DFT results

compound & space group & case & method & remark & result & experiment \\
\hline
orthorhombic PbSn$_2$ZnTe$_4$ & Pmm2, #25 & at a pressure of 1.5 GPa & r²SCAN & - & reflectance at 589 nm 54.59 %; extinction coefficient at 589 nm 3.030; refractive index at 193 nm 1.343; extinction coefficient at 193 nm 1.799 & - \\
tetragonal NbAg$_3$ & P4/nmm, #129 & uniaxially strained by -1.5% along [001] & r²SCAN & - & reflectance at 589 nm 67.39 %; refractive index at 589 nm 2.102; extinction coefficient at 589 nm 4.019; refractive index at 193 nm 1.040; extinction coefficient at 193 nm 1.788 & - \\
trigonal ordered SnW$_{0.5}$Mo$_{0.5}$Se$_4$ & P3m1, #156 & - & r2SCAN+rVV10 & - & reflectance at 589 nm 39.43 %; refractive index at 589 nm 3.955; extinction coefficient at 589 nm 1.252; refractive index at 193 nm 1.761; extinction coefficient at 193 nm 2.494 & - \\
monoclinic W$_5$Mo$_7$ & P2/m, #10 & -2% isotropic strain within the (001) plane & r²SCAN & - & reflectance at 589 nm 60.00 %; extinction coefficient at 589 nm 3.870; refractive index at 193 nm 1.231; extinction coefficient at 193 nm 3.484 & - \\
orthorhombic V$_2$C & Pnma, #62 & - & OFR2 & - & reflectance at 589 nm 56.59 %; refractive index at 589 nm 3.921; extinction coefficient at 589 nm 3.452; refractive index at 193 nm 1.674; extinction coefficient at 193 nm 2.659 & - \\
NbIr & P4/mmm & +2% uniaxial strain along [001] & MN12-L & - & reflectance at 589 nm 54.94 %; refractive index at 589 nm 4.275; extinction coefficient at 589 nm 3.182; refractive index at 193 nm 1.274; extinction coefficient at 193 nm 2.804 & - \\
CaInSn4 & Immm & - & DFT-LDA & - & reflectance at 589 nm 75.56 %; refractive index at 589 nm 2.095; extinction coefficient at 589 nm 4.971; refractive index at 193 nm 0.390; extinction coefficient at 193 nm 1.992 & - \\
rhombohedral ZnIn$_2$SnO$_6$ & R3, #146 & - & HSE06+BSE & - & reflectance at 589 nm 13.92 %; refractive index at 589 nm 2.190 & - \\
cubic In & Pa$\bar{3}$, #205 & - & GGA-PBEsol & - & reflectance at 589 nm 91.50 %; refractive index at 589 nm 0.864; extinction coefficient at 589 nm 6.095; refractive index at 193 nm 0.144; extinction coefficient at 193 nm 1.763 & In (I4/mmm): refractive index = 1.29 (at 600 nm, 298 K) \\
CoB & Pnma & - & r²SCAN & - & reflectance at 589 nm 60.63 %; refractive index at 589 nm 3.185; refractive index at 193 nm 2.112 & - \\
tetragonal WSn$_2$O$_6$ & P4$_2$/mnm, #136 & - & r²SCAN & doubtful: two programs disagree under PBEsol & reflectance at 589 nm 19.88 % & - \\
Ta2NbWCo8 & P-4m2 & - & r²SCAN & doubtful: two programs disagree under PBEsol & reflectance at 589 nm 62.79 %; extinction coefficient at 589 nm 3.893; extinction coefficient at 193 nm 2.426 & - \\
orthorhombic ordered HfS$_{0.5}$Se$_{0.5}$Te & Pmm2, #25 & - & HLE17 & - & reflectance at 589 nm 36.57 %; extinction coefficient at 589 nm 1.276; refractive index at 193 nm 1.783; extinction coefficient at 193 nm 1.435 & - \\
Ni3Sn-type Ti$_3$In & - & - & optB86b-vdW & - & reflectance at 589 nm 53.70 %; refractive index at 589 nm 3.370; extinction coefficient at 589 nm 3.165; refractive index at 193 nm 1.502; extinction coefficient at 193 nm 2.425 & - \\
Cu2HgSnSSe3 & Aem2 & - & r²SCAN & - & reflectance at 589 nm 26.89 %; refractive index at 589 nm 2.656; extinction coefficient at 589 nm 1.080; refractive index at 193 nm 2.011; extinction coefficient at 193 nm 1.568 & - \\
monoclinic Mg$_2$SnO$_3$ & P2/m, #10 & - & r²SCAN & - & reflectance at 589 nm 21.33 %; refractive index at 589 nm 2.636; extinction coefficient at 589 nm 0.427; refractive index at 193 nm 1.937; extinction coefficient at 193 nm 1.008 & - \\
tetragonal K$_2$SiBr$_6$ & I4/m, #87 & - & HSEsol & - & reflectance at 589 nm 9.280 %; refractive index at 589 nm 1.876; extinction coefficient at 589 nm 0.000; refractive index at 193 nm 2.413; extinction coefficient at 193 nm 0.089 & - \\
hexagonal Hf$_5$Si$_3$ & P6$_3$/mcm, #193 & - & r²SCAN & - & reflectance at 589 nm 53.49 %; refractive index at 193 nm 2.180; extinction coefficient at 193 nm 2.095 & - \\
orthorhombic Ca$_2$Ga$_2$O$_5$ & Ima2, #46 & uniaxially strained by +2.4% along [010] & HSE06+BSE & - & reflectance at 589 nm 10.18 %; refractive index at 589 nm 1.937 & - \\
hexagonal ordered Nb$_2$In$_{0.5}$Ga$_{0.5}$C & P$\bar{6}$m2, #187 & - & v2-sregTM & - & reflectance at 589 nm 48.67 %; refractive index at 589 nm 3.922; extinction coefficient at 589 nm 2.517; refractive index at 193 nm 2.106; extinction coefficient at 193 nm 2.672 & - \\
orthorhombic Tl$_2$LiAgBr$_2$Cl$_2$ & Pmm2, #25 & - & HSE06+BSE & - & reflectance at 589 nm 15.83 %; refractive index at 589 nm 2.322 & - \\
β-HgS & F-43m & +3.6% uniaxial strain along [110] & GGA-PBEsol & - & reflectance at 589 nm 31.01 %; refractive index at 589 nm 3.182; extinction coefficient at 589 nm 0.980; refractive index at 193 nm 2.124; extinction coefficient at 193 nm 1.225 & unstrained HgS (F-43m): refractive index = 3.37 (at 589 nm, cation coordination 4, mean if anisotropic) \\
tetragonal ordered Ta$_{1.25}$Nb$_{0.75}$MnIn & I4mm, #107 & at a pressure of 7.5 GPa & vdW-DF2 & - & reflectance at 589 nm 60.59 %; refractive index at 589 nm 4.271; extinction coefficient at 589 nm 3.946; refractive index at 193 nm 0.966; extinction coefficient at 193 nm 2.789 & - \\
BaRu2SnO6 & P4/mmm & - & r²SCAN & - & reflectance at 589 nm 20.37 %; refractive index at 589 nm 2.479; extinction coefficient at 589 nm 0.591; refractive index at 193 nm 1.862; extinction coefficient at 193 nm 1.850 & - \\